crystal & symmetry & system & functional & result \\
\hline
Bi5 Li3 O24 P6 & #1 & - & DFT-HSE06 & computed Eg (direct) 5.68 eV; computed band-gap energy (incl. SOC) 4.85 eV; mass per unit volume 5.22 g/cc; energy above the lowest-energy combination of other phases 35 meV/atom \\
Er2 Os1 & #62 & (201) face & DFT-r2SCAN & surface energy per unit area 1.21 J m-2 \\